Computed values

formula, symmetry, functional, remark, magnetization M [μB per atom]
Hf3TeSe, "I4mm, tetragonal", GGA-PBEsol, -, 0.00
silver(I) molybdate (Ag2MoO4), "Pnma, orthorhombic", r2SCAN+rVV10, -, 0.00
strontium lutetium oxide (SrLu2O4), "Cmcm, orthorhombic", r²SCAN, -, 0.00
Y5Dy11O24, "P1, triclinic", r²SCAN, 4f moments left out, 0.00